DFT results

W (space group Im-3m, no. 229), ordered alloy with V substituting for 1 of 16 W atoms, neutral W15V cell of symmetry Pm-3m, in tension along [100], other stresses relaxed by DFT (PBEsol) (remark: not checked against measurements; earlier instabilities weren't tested; too small to tell from the k-mesh's error) => change in the ideal tensile strength from the pure host's 1.8 %
Cu (space group Fm-3m), ordered alloy with Os on 1 of 16 Cu sites, neutral Cu15Os cell of symmetry Im-3m, in tension along [110], other stresses relaxed by RPBE (remark: not checked against measurements; earlier instabilities weren't tested; too small to tell from the k-mesh's error) => change in the ideal tensile strength from the pure host's -0.1 %